Formula  Symmetry  System  Method  Atomization energy per atom [eV atom⁻¹]
cubic Laves phase NbCr₂  -  -  r2SCAN+rVV10  4.62
β-Na2S2  P63/mmc  on the r2SCAN structure  AFQMC  3.08